Formula & Space group & Method & Result \\
\hline
Tl2Hg(SeO3)2 & R-3m & DFT-r2SCAN & mean Bader charge (Tl) 0.82 e; mean Bader charge (Hg) 1.13 e; mean Bader charge (Se) 1.96 e; mean Bader charge (O) -1.11 e \\
C$_7$H$_6$F$_2$ & P2$_1$/c & r2SCAN+rVV10 & mean Bader charge (C) 0.13 e; mean Bader charge (H) 0.08 e; mean Bader charge (F) -0.68 e \\
Ca$_3$LuTi$_4$O$_{12}$ & Pm & r2SCAN+U & mean Bader charge (Ca) 1.59 e; mean Bader charge (Lu) 2.21 e; mean Bader charge (Ti) 2.30 e; mean Bader charge (O) -1.35 e \\
Sr$_2$FeCuSn$_4$ & Amm2 & DFT-r2SCAN & mean Bader charge (Sr) 1.39 e; mean Bader charge (Fe) -0.10 e; mean Bader charge (Cu) -0.40 e; mean Bader charge (Sn) -0.57 e \\
C$_{15}$H$_9$BrClF$_4$IO$_3$ & P$\bar{1}$ & r2SCAN+rVV10 & mean Bader charge (F) -0.67 e \\
Cs$_2$NaInBi$_2$ & Ibam & r2SCAN+rVV10 & mean Bader charge (Cs) 0.67 e; mean Bader charge (Na) 0.79 e; mean Bader charge (In) 0.31 e; mean Bader charge (Bi) -1.22 e \\
CrWF$_6$ & R$\bar{3}$ & r2SCAN+U & mean Bader charge (Cr) 2.09 e; mean Bader charge (W) 2.29 e; mean Bader charge (F) -0.73 e \\
HfNb2C3 & Immm & DFT-r2SCAN & mean Bader charge (Hf) 2.04 e; mean Bader charge (Nb) 1.86 e; mean Bader charge (C) -1.92 e \\
Hf$_2$TiNi$_2$Pd$_2$As$_4$ & Pm & DFT-r2SCAN & mean Bader charge (Hf) 1.73 e; mean Bader charge (Ti) 1.41 e; mean Bader charge (Ni) -0.13 e; mean Bader charge (Pd) -0.48 e; mean Bader charge (As) -0.91 e \\
LaB$_5$O$_9$ (lanthanum pentaborate) & P2$_1$/c & DFT-r2SCAN & mean Bader charge (La) 2.32 e; mean Bader charge (B) 2.44 e; mean Bader charge (O) -1.61 e \\
Cs$_3$La$_2$ScSe$_6$ & C2/m & r2SCAN+rVV10 & mean Bader charge (Cs) 0.77 e; mean Bader charge (La) 1.85 e; mean Bader charge (Sc) 1.84 e; mean Bader charge (Se) -1.31 e \\
AuGaGe & F$\bar{4}$3m & DFT-r2SCAN & mean Bader charge (Au) -0.93 e; mean Bader charge (Ga) 0.61 e; mean Bader charge (Ge) 0.32 e \\
In5Ga3 & Cmmm & DFT-r2SCAN & mean Bader charge (In) 0.03 e; mean Bader charge (Ga) -0.05 e \\
Na4OsN3 & Cc & DFT-r2SCAN & mean Bader charge (Na) 0.84 e; mean Bader charge (Os) 0.98 e; mean Bader charge (N) -1.45 e \\
Sr8Pd2Ga & Cm & DFT-r2SCAN & mean Bader charge (Sr) 0.96 e; mean Bader charge (Pd) -2.59 e; mean Bader charge (Ga) -2.49 e \\
Pb3BrCl5 & C2/m & r2SCAN+rVV10 & mean Bader charge (Pb) 1.34 e; mean Bader charge (Br) -0.61 e; mean Bader charge (Cl) -0.68 e \\
NiCo$_2$MnTe$_6$ & R3 & DFT-r2SCAN & mean Bader charge (Ni) 0.17 e; mean Bader charge (Co) 0.26 e; mean Bader charge (Mn) 0.84 e; mean Bader charge (Te) -0.26 e \\
MgPd$_2$Al$_2$ & P4/mbm & DFT-r2SCAN & mean Bader charge (Mg) 1.57 e; mean Bader charge (Pd) -2.29 e; mean Bader charge (Al) 1.50 e \\
Zr$_6$MnIr$_5$ & Cmmm & DFT-r2SCAN & mean Bader charge (Zr) 1.61 e; mean Bader charge (Mn) -0.36 e; mean Bader charge (Ir) -1.86 e \\
YbFe$_4$Cm$_3$O$_{12}$ & Pm & r2SCAN+U & mean Bader charge (Yb) 2.16 e; mean Bader charge (Fe) 1.88 e; mean Bader charge (Cm) 2.12 e; mean Bader charge (O) -1.34 e \\
Na2HTeSO5F3 & P21/c & DFT-r2SCAN & mean Bader charge (Na) 0.91 e; mean Bader charge (H) 0.65 e; mean Bader charge (Te) 2.65 e; mean Bader charge (S) 4.06 e; mean Bader charge (O) -1.39 e; mean Bader charge (F) -0.75 e \\
Rh6B3As & P21/m & DFT-r2SCAN & mean Bader charge (Rh) -0.09 e; mean Bader charge (B) 0.14 e; mean Bader charge (As) 0.11 e \\
SrPd(SO$_4$)$_2$ & R$\bar{3}$ & DFT-r2SCAN & mean Bader charge (Sr) 1.73 e; mean Bader charge (Pd) 1.28 e; mean Bader charge (S) 4.05 e; mean Bader charge (O) -1.39 e \\
TiAu$_2$Zn$_3$ & C2/m & DFT-r2SCAN & mean Bader charge (Ti) 1.32 e; mean Bader charge (Au) -1.11 e; mean Bader charge (Zn) 0.30 e \\